When Sc8C3O3N (#166) is calculated with r2SCAN, the bulk modulus is 161 GPa.
When Bi4Zn2Ca3 (#12) is calculated with r2SCAN+rVV10, the bulk modulus is 40 GPa.